Calculated properties

At the r²SCAN+rVV10 level, BaAg2GeSe2S2 (C2) shows an rms displacement of S along the a axis at 298 K of 0.122 angstrom, an rms displacement of S along the b axis at 298 K of 0.112 angstrom and a 298 K rms displacement ⟨u_c²⟩^(1/2) of sulfur atoms of 0.108 angstrom.